First-principles data

## RbKNb$_2$O$_6$ (Cm, No. 8)
r2SCANh results
calculated least direct gap: 3.98 eV
density: 5.10 g/cm³
energy above competing phases: 18 meV/atom

## LiNdO$_2$ (P2$_1$/c, No. 14)
HSE06 results
remark: 4f levels left out
calculated least direct gap: 5.42 eV

## Cs$_3$TaSnP$_4$ (Cmm2, No. 35)
HSE06 results
calculated least direct gap: 1.61 eV

## K$_6$AsI$_3$ (P$\bar{3}$m1, No. 164)
PBE results
calculated least direct gap: 0.45 eV